First-principles data

We ran r2SCAN on the ordered In0.25Ga0.25Al0.5P0.5Sb0.5 (010) surface (space group Cm) (film thickness 6.2 Å) and found that its CBM depth below vacuum is 4.38 eV.